Computed values

We ran r2SCAN+rVV10 on rescaled r2SCAN geometries on the bound C–vacancy pair, with the vacancy on the B site, in titanium diboride in P6/mmm (C adjacent to 3 B) (remark: not checked against measurements) and found that its binding energy of interstitial carbon to the vacancy excluding ZPE (positive for attraction) is 8.07 eV and its Eb(C–vacancy) for interstitial C (positive = bound, incl. r²SCAN ZPE) is 8.11 eV.